Li-Ba-Zn compound Li2BaZn2 (space group R-3m), element: Ba by PBEsol, harmonic -> softest optical mode frequency at q = 0 in GGA-PBEsol (negative if unstable) 24 cm-1, PBEsol maximum zone-center phonon frequency without the nonanalytic term 391 cm-1, lowest cell-doubling zone-boundary phonon frequency from PBEsol (imaginary frequencies given as negative) 10 cm-1, most negative imaginary-mode wavenumber calculated with the PBEsol functional (0 if none) 0 cm-1, maximum phonon frequency (PBEsol) 397 cm-1, PBEsol mean phonon frequency ⟨ω⟩ 173 cm-1
CaBC5 (space group Amm2) by PBEsol, harmonic -> softest optical mode frequency at q = 0 in GGA-PBEsol (negative if unstable) 144 cm-1, PBEsol maximum zone-center phonon frequency without the nonanalytic term 1397 cm-1, lowest cell-doubling zone-boundary phonon frequency from PBEsol (imaginary frequencies given as negative) -4 cm-1, maximum phonon frequency (PBEsol) 1397 cm-1
ThGeO4 (space group P-43m) by PBEsol, harmonic -> softest optical mode frequency at q = 0 in GGA-PBEsol (negative if unstable) 115 cm-1, PBEsol maximum zone-center phonon frequency without the nonanalytic term 893 cm-1, lowest cell-doubling zone-boundary phonon frequency from PBEsol (imaginary frequencies given as negative) -74 cm-1, most negative imaginary-mode wavenumber calculated with the PBEsol functional (0 if none) -74 cm-1, maximum phonon frequency (PBEsol) 906 cm-1
PdBeSi3 (palladium beryllium silicide) (space group P3m1) by PBEsol, harmonic -> softest optical mode frequency at q = 0 in GGA-PBEsol (negative if unstable) 39 cm-1, PBEsol maximum zone-center phonon frequency without the nonanalytic term 527 cm-1, lowest cell-doubling zone-boundary phonon frequency from PBEsol (imaginary frequencies given as negative) -31 cm-1, most negative imaginary-mode wavenumber calculated with the PBEsol functional (0 if none) -31 cm-1, maximum phonon frequency (PBEsol) 537 cm-1
Ba3O2Te (space group Immm) by PBEsol, harmonic -> softest optical mode frequency at q = 0 in GGA-PBEsol (negative if unstable) 46 cm-1, PBEsol maximum zone-center phonon frequency without the nonanalytic term 345 cm-1, lowest cell-doubling zone-boundary phonon frequency from PBEsol (imaginary frequencies given as negative) 28 cm-1, most negative imaginary-mode wavenumber calculated with the PBEsol functional (0 if none) 0 cm-1, maximum phonon frequency (PBEsol) 394 cm-1, PBEsol mean phonon frequency ⟨ω⟩ 141 cm-1
LuNbC2 (lutetium niobium carbide) (space group R-3m) by PBEsol, harmonic -> softest optical mode frequency at q = 0 in GGA-PBEsol (negative if unstable) 151 cm-1, PBEsol maximum zone-center phonon frequency without the nonanalytic term 670 cm-1, lowest cell-doubling zone-boundary phonon frequency from PBEsol (imaginary frequencies given as negative) 108 cm-1, most negative imaginary-mode wavenumber calculated with the PBEsol functional (0 if none) 0 cm-1, maximum phonon frequency (PBEsol) 670 cm-1, PBEsol mean phonon frequency ⟨ω⟩ 361 cm-1
TlAgSe (thallium silver selenide) (space group P4/nmm) by PBEsol, harmonic -> softest optical mode frequency at q = 0 in GGA-PBEsol (negative if unstable) 33 cm-1, PBEsol maximum zone-center phonon frequency without the nonanalytic term 145 cm-1, lowest cell-doubling zone-boundary phonon frequency from PBEsol (imaginary frequencies given as negative) -6 cm-1, maximum phonon frequency (PBEsol) 148 cm-1
CaNi2P2 (calcium nickel phosphide) (space group I4/mmm) by PBEsol, harmonic -> softest optical mode frequency at q = 0 in GGA-PBEsol (negative if unstable) 141 cm-1, PBEsol maximum zone-center phonon frequency without the nonanalytic term 380 cm-1, lowest cell-doubling zone-boundary phonon frequency from PBEsol (imaginary frequencies given as negative) 106 cm-1, most negative imaginary-mode wavenumber calculated with the PBEsol functional (0 if none) 0 cm-1, maximum phonon frequency (PBEsol) 382 cm-1, PBEsol mean phonon frequency ⟨ω⟩ 234 cm-1
Hf-Pd-Au compound HfPdAu2 (space group Pmmn), element: Au by PBEsol, harmonic -> softest optical mode frequency at q = 0 in GGA-PBEsol (negative if unstable) 63 cm-1, PBEsol maximum zone-center phonon frequency without the nonanalytic term 176 cm-1, lowest cell-doubling zone-boundary phonon frequency from PBEsol (imaginary frequencies given as negative) 46 cm-1, most negative imaginary-mode wavenumber calculated with the PBEsol functional (0 if none) 0 cm-1, maximum phonon frequency (PBEsol) 176 cm-1, PBEsol mean phonon frequency ⟨ω⟩ 114 cm-1
ThIr2BeSi (space group I4mm), element: Ir by PBEsol, harmonic -> softest optical mode frequency at q = 0 in GGA-PBEsol (negative if unstable) 102 cm-1, PBEsol maximum zone-center phonon frequency without the nonanalytic term 508 cm-1, lowest cell-doubling zone-boundary phonon frequency from PBEsol (imaginary frequencies given as negative) 76 cm-1, most negative imaginary-mode wavenumber calculated with the PBEsol functional (0 if none) 0 cm-1, maximum phonon frequency (PBEsol) 511 cm-1, PBEsol mean phonon frequency ⟨ω⟩ 237 cm-1
Sc-Mg-Cu compound ScMgCu4 (space group F-43m) by PBEsol, harmonic -> softest optical mode frequency at q = 0 in GGA-PBEsol (negative if unstable) 117 cm-1, PBEsol maximum zone-center phonon frequency without the nonanalytic term 309 cm-1, lowest cell-doubling zone-boundary phonon frequency from PBEsol (imaginary frequencies given as negative) 85 cm-1, most negative imaginary-mode wavenumber calculated with the PBEsol functional (0 if none) 0 cm-1, maximum phonon frequency (PBEsol) 309 cm-1, PBEsol mean phonon frequency ⟨ω⟩ 177 cm-1
LaTc2Ga2C (space group P4/mmm), at: A by PBEsol, harmonic -> softest optical mode frequency at q = 0 in GGA-PBEsol (negative if unstable) 121 cm-1, PBEsol maximum zone-center phonon frequency without the nonanalytic term 500 cm-1, lowest cell-doubling zone-boundary phonon frequency from PBEsol (imaginary frequencies given as negative) -77 cm-1, most negative imaginary-mode wavenumber calculated with the PBEsol functional (0 if none) -77 cm-1, maximum phonon frequency (PBEsol) 708 cm-1, lowest PBEsol phonon frequency at the A point (negative if imaginary) -77 cm-1
half-Heusler LiMgSb (space group F-43m) by PBEsol, harmonic -> softest optical mode frequency at q = 0 in GGA-PBEsol (negative if unstable) 218 cm-1, PBEsol maximum zone-center phonon frequency without the nonanalytic term 277 cm-1, lowest cell-doubling zone-boundary phonon frequency from PBEsol (imaginary frequencies given as negative) 55 cm-1, most negative imaginary-mode wavenumber calculated with the PBEsol functional (0 if none) 0 cm-1, maximum phonon frequency (PBEsol) 348 cm-1, PBEsol mean phonon frequency ⟨ω⟩ 193 cm-1
Ba-In compound BaIn4 (space group I4/mmm), element: Ba by PBEsol, harmonic -> softest optical mode frequency at q = 0 in GGA-PBEsol (negative if unstable) 16 cm-1, PBEsol maximum zone-center phonon frequency without the nonanalytic term 169 cm-1, lowest cell-doubling zone-boundary phonon frequency from PBEsol (imaginary frequencies given as negative) 24 cm-1, most negative imaginary-mode wavenumber calculated with the PBEsol functional (0 if none) 0 cm-1, maximum phonon frequency (PBEsol) 177 cm-1, PBEsol mean phonon frequency ⟨ω⟩ 88 cm-1
Zr2CN (space group R-3m) by PBEsol, harmonic -> softest optical mode frequency at q = 0 in GGA-PBEsol (negative if unstable) 173 cm-1, PBEsol maximum zone-center phonon frequency without the nonanalytic term 631 cm-1, lowest cell-doubling zone-boundary phonon frequency from PBEsol (imaginary frequencies given as negative) 121 cm-1, most negative imaginary-mode wavenumber calculated with the PBEsol functional (0 if none) 0 cm-1, maximum phonon frequency (PBEsol) 638 cm-1, PBEsol mean phonon frequency ⟨ω⟩ 364 cm-1
Li2GeWO6 (space group R3) by PBEsol, harmonic -> softest optical mode frequency at q = 0 in GGA-PBEsol (negative if unstable) 188 cm-1, PBEsol maximum zone-center phonon frequency without the nonanalytic term 886 cm-1, lowest cell-doubling zone-boundary phonon frequency from PBEsol (imaginary frequencies given as negative) 93 cm-1, most negative imaginary-mode wavenumber calculated with the PBEsol functional (0 if none) 0 cm-1, maximum phonon frequency (PBEsol) 888 cm-1, PBEsol mean phonon frequency ⟨ω⟩ 391 cm-1
CaAl2ThO6 (calcium aluminum thorium oxide) (space group Pmn2_1) by PBEsol, harmonic -> softest optical mode frequency at q = 0 in GGA-PBEsol (negative if unstable) 85 cm-1, PBEsol maximum zone-center phonon frequency without the nonanalytic term 738 cm-1, lowest cell-doubling zone-boundary phonon frequency from PBEsol (imaginary frequencies given as negative) 74 cm-1, most negative imaginary-mode wavenumber calculated with the PBEsol functional (0 if none) 0 cm-1, maximum phonon frequency (PBEsol) 746 cm-1, PBEsol mean phonon frequency ⟨ω⟩ 383 cm-1
Li-La compound Li3La (space group Cmcm), element: La by PBEsol, harmonic -> softest optical mode frequency at q = 0 in GGA-PBEsol (negative if unstable) 26 cm-1, PBEsol maximum zone-center phonon frequency without the nonanalytic term 322 cm-1, lowest cell-doubling zone-boundary phonon frequency from PBEsol (imaginary frequencies given as negative) -43 cm-1, most negative imaginary-mode wavenumber calculated with the PBEsol functional (0 if none) -43 cm-1, maximum phonon frequency (PBEsol) 324 cm-1
half-Heusler ScPtSb (space group F-43m), element: Sb by PBEsol, harmonic -> softest optical mode frequency at q = 0 in GGA-PBEsol (negative if unstable) 158 cm-1, PBEsol maximum zone-center phonon frequency without the nonanalytic term 228 cm-1, lowest cell-doubling zone-boundary phonon frequency from PBEsol (imaginary frequencies given as negative) 74 cm-1, most negative imaginary-mode wavenumber calculated with the PBEsol functional (0 if none) 0 cm-1, maximum phonon frequency (PBEsol) 265 cm-1, PBEsol mean phonon frequency ⟨ω⟩ 160 cm-1
BaHoCu2O5 (barium holmium copper oxide) (space group P4/mmm) by PBEsol, harmonic -> softest optical mode frequency at q = 0 in GGA-PBEsol (negative if unstable) 80 cm-1, PBEsol maximum zone-center phonon frequency without the nonanalytic term 547 cm-1, lowest cell-doubling zone-boundary phonon frequency from PBEsol (imaginary frequencies given as negative) 51 cm-1, most negative imaginary-mode wavenumber calculated with the PBEsol functional (0 if none) 0 cm-1, maximum phonon frequency (PBEsol) 547 cm-1, PBEsol mean phonon frequency ⟨ω⟩ 273 cm-1
LiTlI2 (lithium thallium iodide) (space group I4/mcm), element: Tl by PBEsol, harmonic -> softest optical mode frequency at q = 0 in GGA-PBEsol (negative if unstable) 24 cm-1, PBEsol maximum zone-center phonon frequency without the nonanalytic term 295 cm-1, lowest cell-doubling zone-boundary phonon frequency from PBEsol (imaginary frequencies given as negative) 20 cm-1, most negative imaginary-mode wavenumber calculated with the PBEsol functional (0 if none) 0 cm-1, maximum phonon frequency (PBEsol) 313 cm-1, PBEsol mean phonon frequency ⟨ω⟩ 102 cm-1
TaBe2B2 (tantalum beryllium boride) (space group I4/mmm) by PBEsol, harmonic -> softest optical mode frequency at q = 0 in GGA-PBEsol (negative if unstable) 338 cm-1, PBEsol maximum zone-center phonon frequency without the nonanalytic term 826 cm-1, lowest cell-doubling zone-boundary phonon frequency from PBEsol (imaginary frequencies given as negative) 110 cm-1, most negative imaginary-mode wavenumber calculated with the PBEsol functional (0 if none) 0 cm-1, maximum phonon frequency (PBEsol) 826 cm-1, PBEsol mean phonon frequency ⟨ω⟩ 479 cm-1
cubic NaTaO3 by PBEsol, harmonic -> softest optical mode frequency at q = 0 in GGA-PBEsol (negative if unstable) -59 cm-1, PBEsol maximum zone-center phonon frequency without the nonanalytic term 580 cm-1, lowest cell-doubling zone-boundary phonon frequency from PBEsol (imaginary frequencies given as negative) -120 cm-1, most negative imaginary-mode wavenumber calculated with the PBEsol functional (0 if none) -120 cm-1, maximum phonon frequency (PBEsol) 968 cm-1, ω_tilt of the octahedra (PBEsol, negative if imaginary) -120 cm-1
Sr-Ir-Al compound SrIr3Al2 (space group P6/mmm) by PBEsol, harmonic -> softest optical mode frequency at q = 0 in GGA-PBEsol (negative if unstable) -90 cm-1, PBEsol maximum zone-center phonon frequency without the nonanalytic term 416 cm-1, lowest cell-doubling zone-boundary phonon frequency from PBEsol (imaginary frequencies given as negative) -72 cm-1, most negative imaginary-mode wavenumber calculated with the PBEsol functional (0 if none) -90 cm-1, maximum phonon frequency (PBEsol) 441 cm-1
LiPb2InS4 (space group C2/m) by PBEsol, harmonic -> softest optical mode frequency at q = 0 in GGA-PBEsol (negative if unstable) 51 cm-1, PBEsol maximum zone-center phonon frequency without the nonanalytic term 257 cm-1, lowest cell-doubling zone-boundary phonon frequency from PBEsol (imaginary frequencies given as negative) 29 cm-1, most negative imaginary-mode wavenumber calculated with the PBEsol functional (0 if none) 0 cm-1, maximum phonon frequency (PBEsol) 280 cm-1, PBEsol mean phonon frequency ⟨ω⟩ 146 cm-1
TaVO5 (space group Cmcm) by PBEsol, harmonic -> softest optical mode frequency at q = 0 in GGA-PBEsol (negative if unstable) 44 cm-1, PBEsol maximum zone-center phonon frequency without the nonanalytic term 1044 cm-1, lowest cell-doubling zone-boundary phonon frequency from PBEsol (imaginary frequencies given as negative) 33 cm-1, most negative imaginary-mode wavenumber calculated with the PBEsol functional (0 if none) 0 cm-1, maximum phonon frequency (PBEsol) 1052 cm-1, PBEsol mean phonon frequency ⟨ω⟩ 382 cm-1
BaGaSi (space group P-6m2), at: A by PBEsol, harmonic -> softest optical mode frequency at q = 0 in GGA-PBEsol (negative if unstable) 58 cm-1, PBEsol maximum zone-center phonon frequency without the nonanalytic term 351 cm-1, lowest cell-doubling zone-boundary phonon frequency from PBEsol (imaginary frequencies given as negative) 23 cm-1, most negative imaginary-mode wavenumber calculated with the PBEsol functional (0 if none) 0 cm-1, maximum phonon frequency (PBEsol) 351 cm-1, PBEsol mean phonon frequency ⟨ω⟩ 151 cm-1
LiIrBeAl (space group F-43m), element: Be by PBEsol, harmonic -> softest optical mode frequency at q = 0 in GGA-PBEsol (negative if unstable) 244 cm-1, PBEsol maximum zone-center phonon frequency without the nonanalytic term 480 cm-1, lowest cell-doubling zone-boundary phonon frequency from PBEsol (imaginary frequencies given as negative) 69 cm-1, most negative imaginary-mode wavenumber calculated with the PBEsol functional (0 if none) 0 cm-1, maximum phonon frequency (PBEsol) 513 cm-1, PBEsol mean phonon frequency ⟨ω⟩ 292 cm-1
Pa3Co4Ni2Ga5 (space group Immm) by PBEsol, harmonic -> softest optical mode frequency at q = 0 in GGA-PBEsol (negative if unstable) -19 cm-1, PBEsol maximum zone-center phonon frequency without the nonanalytic term 256 cm-1, lowest cell-doubling zone-boundary phonon frequency from PBEsol (imaginary frequencies given as negative) -43 cm-1, most negative imaginary-mode wavenumber calculated with the PBEsol functional (0 if none) -43 cm-1, maximum phonon frequency (PBEsol) 259 cm-1
AlB2-type ScB2 by PBEsol, harmonic -> softest optical mode frequency at q = 0 in GGA-PBEsol (negative if unstable) 427 cm-1, PBEsol maximum zone-center phonon frequency without the nonanalytic term 780 cm-1, lowest cell-doubling zone-boundary phonon frequency from PBEsol (imaginary frequencies given as negative) 265 cm-1, most negative imaginary-mode wavenumber calculated with the PBEsol functional (0 if none) 0 cm-1, maximum phonon frequency (PBEsol) 803 cm-1, PBEsol mean phonon frequency ⟨ω⟩ 492 cm-1
Li2OsSi (lithium osmium silicide) (space group P4/nmm) by PBEsol, harmonic -> softest optical mode frequency at q = 0 in GGA-PBEsol (negative if unstable) 86 cm-1, PBEsol maximum zone-center phonon frequency without the nonanalytic term 478 cm-1, lowest cell-doubling zone-boundary phonon frequency from PBEsol (imaginary frequencies given as negative) 52 cm-1, most negative imaginary-mode wavenumber calculated with the PBEsol functional (0 if none) 0 cm-1, maximum phonon frequency (PBEsol) 486 cm-1, PBEsol mean phonon frequency ⟨ω⟩ 297 cm-1
Na3AgBr4 (sodium silver bromide) (space group Pm-3m), element: Ag by PBEsol, harmonic -> softest optical mode frequency at q = 0 in GGA-PBEsol (negative if unstable) 33 cm-1, PBEsol maximum zone-center phonon frequency without the nonanalytic term 167 cm-1, lowest cell-doubling zone-boundary phonon frequency from PBEsol (imaginary frequencies given as negative) -40 cm-1, most negative imaginary-mode wavenumber calculated with the PBEsol functional (0 if none) -40 cm-1, maximum phonon frequency (PBEsol) 207 cm-1